{"formula": "clean Co(0001) surface", "case": "surface Co atom (bonded to 9 Co, and to O and Mo of the adsorbate; 0.1 Å below the adsorbate-free surface's top heavy atom) beside the adsorbed product of the step MoO2Cl* → MoO2* + Cl* (earlier: MoO2Cl2 dissociates at its bond to Cl), surface coverage 1.19 nm⁻²", "xc": "r2SCAN ΔSCF on r2SCAN+rVV10 geometries", "remark": "its lab check passed, but had no case like this; the product may have lower forms; about the mean of a spin-split line", "ΔEB(Co 2p3/2) relative to the substrate line [eV]": -0.01, "Co 2p3/2 core-level shift excluding final-state screening, relative to the same line of the substrate [eV]": -0.02, "screening component of the substrate-referenced cobalt 2p3/2 binding-energy shift [eV]": 0.01}
{"formula": "Cu_1 on monolayer MoTe2", "xc": "HSE06+D3(BJ)//r2SCAN+rVV10", "remark": "the same calculation in r2SCAN+rVV10 missed its lab check on metal adatoms", "adsorption energy relative to the free atom (negative = bound) [eV]": -1.614}
{"formula": "clean Cu(111) surface versus an a-SiO2 surface with 4.1 OH groups per nm²", "case": "initial uptake of isopropoxodimethylaluminium after the inhibitor acetic acid (100 Pa; a full layer wherever it stays), P_prec = 10 Pa", "xc": "transition-state theory on optB88-vdW//r2SCAN+rVV10 (no better than guessing on published processes)", "remark": "r2SCAN+rVV10 missed its lab check on sticking probabilities; first steps on ideal surfaces, not a film's selectivity; one patch of a glass that a learned potential made; the limits are for a further step that takes 1 s or no time; the reference surface relaxed to a lower form; the slab has a lower form; this approach missed its lab check on selectivity; uptake on Cu(111) is rough; uptake on SiO2 may be too low", "lower bound on log10(r_uptake on Cu(111) / r_uptake on SiO2) at 150 °C": -6.1, "orders of magnitude by which uptake on Cu(111) is faster than on SiO2 at 150 °C, upper limit": -4.9}
{"formula": "N_O in amorphous In-Ga-Zn-O (In:Ga:Zn = 3:1:2)", "case": "at an O position whose bonds to In were 2.10, 2.18, 2.21 and 2.27 Å long before the defect was created", "xc": "HISS", "remark": "a learned potential made the glass; not checked against measurements, and a related check on crystals missed; a single hole may be bound too weakly; one site in one model; includes a lasting rearrangement of the glass", "effective correlation energy U_eff [eV]": -0.12}
{"formula": "one Ar atom on free-standing monolayer h-BN with a divacancy", "case": "noncovalently adsorbed", "xc": "r2SCAN+rVV10", "computed Γ-point energy gap Eg in a supercell with 70 sheet atoms [eV]": 2.38}
{"formula": "the reaction cyclo[CH(O)CHCHCHCH]* → (Cp)* + O* on Mo(111)", "xc": "harmonic transition-state theory on optB88-vdW//rev-vdW-DF2", "remark": "the same calculation in rev-vdW-DF2 missed its lab check on barriers", "log10(kf/s⁻¹) at 200 °C": 10.4, "log10(kf/s⁻¹) at 300 °C": 10.9, "log10(kf/s⁻¹) at 400 °C": 11.3, "log₁₀(k_−1/s⁻¹), reverse step, per site with θ = 1 for each reacting adsorbate, T = 300 °C": -2.8}
{"formula": "surface step CH3N(C)CH3* + O* → CH3N(C)CH2* + OH* on the (0001) face of ruthenium", "xc": "harmonic transition-state theory on RPBE//rev-vdW-DF2", "log10 of the forward rate constant in s⁻¹ at 200 °C, per site at unit coverages": -2.7, "log10 of the forward rate constant in s⁻¹ at 300 °C, per site at unit coverages": 0.1, "log10 of the forward rate constant in s⁻¹ at 400 °C, per site at unit coverages": 2.1, "log₁₀(k_−1/s⁻¹), reverse step, per site with θ = 1 for each reacting adsorbate, T = 300 °C": 7.3}
{"formula": "an isolated pair of neutral Ar and Nb atoms", "case": "lowest electronic state found, spin-unrestricted", "xc": "scalar-relativistic MP2", "remark": "unlike r2SCAN's", "Nα − Nβ at R = 0.9 Å": 1, "Nα − Nβ at R = 1.2 Å": 1, "Nα − Nβ at R = 1.4 Å": 3, "Nα − Nβ at R = 1.5 Å": 3, "Nα − Nβ at R = 1.6 Å": 3}